An O atom (bonded to 3 In and 1 Zn; 3.20 Å from the defect) at an O vacancy holding one H (charge +1; as H on metal; the missing O was bonded to 1 In, 1 Ga and 2 Zn; nearest metals In at 2.0 Å, Zn at 2.1 Å, Zn at 2.3 Å, Ga at 2.5 Å and In at 3.6 Å) in amorphous In-Ga-Zn-O (In:Ga:Zn = 3:2:1) was studied in LAK on r2SCAN geometries (remark: such values missed their lab check; a learned potential made the glass; includes a lasting rearrangement of the glass; the sign means little, as η is near 1), where its C_Q (e²qQ/h) of ¹⁷O equals -2.25 MHz.
oxygen vacancy near the a-La2O3/a-SiO2 interface (site in the amorphous SiO2 film, 3.3 Å off interface 1, CN = 2 (Si)) was studied in HISS (remark: one site in one model; a metastable level in HSE06; not converged with the cell's size; the same calculation in HSE06 missed its lab check), where its E(-1/-2) − E_V, with E_V of amorphous La2O3 equals 4.01 eV.
Within HSE06 on r2SCAN geometries, an O atom (bonded to 3 In and 1 Zn; to 3 In without the defect; 2.89 Å from the defect) at interstitial H (charge -1; as a hydroxyl; nearest metals In at 2.7 Å, In at 2.7 Å, In at 2.9 Å, In at 3.3 Å and In at 3.3 Å) in amorphous In-Zn mixed oxide with a molar In-to-Zn ratio of 5:1 (remark: such values missed their lab check; a learned potential made the glass; metals trap two of the electrons, and in HSE06 such forms are almost never as stable as charge +1; includes a lasting rearrangement of the glass) is found to have a C_Q (e²qQ/h) of ¹⁷O of -3.68 MHz.
A surface Zn atom (bonded to 3 O, and to O of the adsorbate; 1.3 Å below the adsorbate-free surface's top heavy atom) beside intact adsorbed hexafluoroacetylacetone (enol) on hydroxylated (0001) surface of wurtzite ZnO with 5.6 bridging OH groups per nm² (adsorbed at an areal density of 0.92/nm²) was studied in r2SCAN ΔSCF on r2SCAN+rVV10 geometries (remark: its lab check passed, but had no case like this; the slab has an unscreened polarization field; the slab's own field lowers the top's lines by roughly 0.2 eV against the substrate's; a bond of the surface opens), where its Zn 2p3/2 binding energy shift relative to the substrate peak equals 0.01 eV and its Zn 2p3/2 BE shift from the substrate line (initial-state part only) equals -0.32 eV.
Within PBEsol on r2SCAN geometries, amorphous Ta39Al14N47 with one Ta atom replaced by Pd (sample mean, one value per site) (remark: not checked against measurements; a learned potential made the glass; some hops don't start from their lowest state; sites were chosen for an easy hop of the host's atom) is found to have a vacancy-mediated migration barrier into an adjacent Ta vacancy of 0.59 eV.
An O vacancy (charge -1; spin moment 1 μB; 2.5 Å into the monoclinic HfO2 from the interface; nearest its centre are Hf at 1.9 Å, Hf at 2.1 Å and Hf at 2.2 Å) in a stack of HfO2 (monoclinic, (001) orientation) on SiO2 (amorphous) was studied in PBEsol on HSE06 geometries (remark: atoms' shifts narrowly missed their lab check; one small model of the interface), where its defect-induced initial-state O 1s core-level shift for one atom 3.5 Å from the defect center equals -0.27 eV, its defect-induced ΔE_B(O 1s) (initial state, one atom 3.7 Å from the defect center, lower of 2 distinct values there) equals -0.36 eV, its defect-induced initial-state O 1s binding-energy shift for one atom 3.7 Å from the defect center (higher-valued of 2 site types at that distance) equals -0.25 eV and its defect-induced initial-state O 1s core-level shift for one atom 3.8 Å from the defect center equals -0.27 eV.
Within RPBE at r2SCAN's lattice, a P dopant on a Si site complexed with an Al dopant on a Si site in Si2N2O (Cmc21, no. 36) (charge 0, C1 symmetry, atom: the defect's P, with 1 O and 3 N as neighbours) is found to have an ω_E (stiffest axis, all other atoms clamped) of 725 cm^-1.
Within rev-vdW-DF2, N2H4 adsorbed on Ru(0001) precovered with 5.9 C2H5 per nm² (1.02 nm² cell) is found to have a shortest interfacial N–Ru bond, adsorbate N to surface Ru of 2.17 Å, an intra-adsorbate N–H bond length of 1.03 Å and an internal N-N bond length of the adsorbate of 1.47 Å.
adsorbed SiH2I on the Si-terminated CoSi2(111) slab with a preadsorbed iPr-dad coverage of 0.7 nm⁻² (1.49 nm² cell, iPr-dad: 1,4-diisopropyl-1,4-diazabutadiene) was studied in r2SCAN+rVV10//rev-vdW-DF2 (remark: the same calculation in rev-vdW-DF2 missed its lab check on clean surfaces), where its formation energy relative to SiH4(g), HI(g) and H2(g) equals -2.19 eV.
An O atom (neighbours Zn at 1.97 Å (which has 4 O), Zn at 2.00 Å (4 O), Zn at 2.03 Å (4 O), Zn at 2.15 Å (4 O); 2.53 Å from the defect) at an O vacancy (charge +2; the missing O was bonded to 4 Zn; nearest metals Zn at 2.2 Å, Zn at 2.4 Å, Zn at 2.5 Å, Zn at 2.8 Å and Zn at 3.5 Å) in amorphous In-Zn mixed oxide with a molar In-to-Zn ratio of 1:3 (1 eV broadening applied, energy calibrant: measured ZnO peak) was studied in r2SCAN with a full core hole (remark: such values missed their lab check; a learned potential made the glass), where its rising-edge energy at 0.25 Mb in the O K-edge absorption spectrum equals 531.59 eV, its O K-edge XAS centroid (528–548 eV) equals 538.37 eV, its location of the 1st of 2 maxima in the O K-edge absorption cross-section equals 534.9 eV and its hν at the 2nd of 2 O K-edge absorption maxima equals 543.2 eV.
The band of the N-C stretch of CH3 bonded to N (mixed with the N-C stretch of CH2 bonded to C and N; C-C stretch of CH3 bonded to C; the higher in wavenumber of 2 such; 2 modes per cell) at the reacting site after the step Ge-H* + Hf(NEtMe)4 → Ge-Hf(NEtMe)3* + HNEtMe on Ge(100)-(2×1):H with one H bonded to each Ge of every dimer (in-plane cell area of 1.3 nm²) was studied in DFT (PBEsol) (remark: the product may have lower forms), where its mean bond distance of the stretching bonds equals 1.449 Å.
Within r2SCAN+rVV10, an N atom (in C6H18AlN3; bonded to 2 C and Al, and to Si of the surface) of reacted Al(NMe2)3 (turned into C6H18AlClN3 (with Cl from the slab, on Si)) on Si(100)-(2×1):Cl with Cl–Si–Si–Cl dimers (adsorbed at an areal density of 0.85/nm²) (remark: other products may be lower) is found to have an internuclear distance of the nitrogen-carbon bond of 1.49 Å, an internuclear distance of the nitrogen-aluminum bond of 2.07 Å, a N(adsorbate)-Si(surface) bond distance of 1.85 Å and a height along the surface normal, measured from the adsorbate-free slab's topmost heavy atom of -0.2 Å.